TaAgPdCu (P4/nmm, tetragonal) was studied in N12, where its volume equals 15.1 Å³/atom.